formula, symmetry, case, functional, result
Al3 As1 P2, "I4̄m2, tetragonal", "(100) face, thickness t = 3.9 Å", DFT-PBE, average distance from each atom to its closest neighbor 2.329 Å; geometric slab thickness excluding atomic radii 2.742 Å; shortest interatomic distance d_min 2.302 Å
Br1 O3 Rb1, "R3m, rhombohedral", "(112̄0) face, thickness t = 6.1 Å", r2SCAN+D3(BJ)-ATM, surface energy 0.28 J/m2